rearranged form of amorphous SiO2 with free OH, then modified (added HF: 5.5 per nm²), recoil ejection of OSiF2(OH) from the surface, kick along the outward normal to the group OSiF2(OH) as a whole, which has 1 O-Si bond to the surface and whose O lies 2.54 Å below the highest atom, 1.45 nm² cell at 0 K
functional: r2SCAN
remark: a learned potential made the glass
mean Bader charge of the Si bonded to it (before the kick): 3.24 e

H-terminated Si(111) with an additional 10.4 H per nm², recoil ejection of H from the surface, outermost H atom with 1 H-Si bond to the surface, recoil along the outward surface normal, 1.15 nm² cell, 0 K
functional: r2SCAN
remark: Bader's method divides the host's own bonds unreliably
mean Bader charge of the Si bonded to it (before the kick): 1.36 e